According to DFT (PBEsol), CaScGa8 in C2/m has a smallest first-neighbour distance of calcium of 3.122 Å and a first-shell Ca bond distance (max.) of 3.961 Å.

At the DFT (PBEsol) level, CaAgZn in C2/m shows a smallest first-neighbour distance of calcium of 3.129 Å and a first-shell Ca bond distance (max.) of 3.817 Å.

At the DFT (PBE) level, Ca2WN2 in C2/m shows a smallest first-neighbour distance of calcium of 2.383 Å and a first-shell Ca bond distance (max.) of 2.682 Å.